DFT results

r²SCAN+rVV10 gives a Mn atom (bonded to 5 C and Mn; one of 2 alike) of gaseous dimanganese decacarbonyl (Mn2(CO)10) (isolated molecular species) a shortest Mn–C bond of 1.79 Å, a max. Mn-C bond distance of 1.84 Å and a d(Mn–Mn) of 2.92 Å.